Simulation summary

compound, system, method, remark, reacting Ru-O distance at the transition state [Å], reacting Ru-C distance at the transition state [Å]
a-InGaZnO4 with a surface OH coverage of 6.9 per nm², "reaction Ru(tmm)(CO)3 → Ru(tmm)(CO)2* + CO (Ru(tmm)(CO)3 = tricarbonyl(trimethylenemethane)ruthenium) at a full inhibitor layer of aniline (bound by aniline + OH* → C6H6N* + H2O; 4.3 per nm²), less one molecule per cell,, A = 1.16 nm² per cell", r2SCAN+rVV10, one patch of a glass that a learned potential made; the slab has a lower form, 2.65, 2.88
bare (111) face of copper, "reaction [CHO2]* + Ru(tmm)(CO)3 → [CHO2]Ru(tmm)(CO)2* + CO (Ru(tmm)(CO)3 = tricarbonyl(trimethylenemethane)ruthenium) at a full inhibitor layer of HCOOH (bound by HCOOH → CHO2* + ½ H2; 6.7 per nm²), A = 1.48 nm² per cell", r2SCAN+rVV10, an unconfirmed saddle, 2.59, 2.65